r²SCAN+SOC run on FrRb₂TaTe₄ (I4̄2m) (remark: doubtful: it includes the strain energy of another functional's geometry) finished: formation energy from the elements = -0.96 eV per atom
PBEsol run on TiVMoCo (F-43m), neutral Ti vacancy, 32-atom cell finished: density of states within about 0.4 eV of the Fermi energy = 0.826 states/eV per atom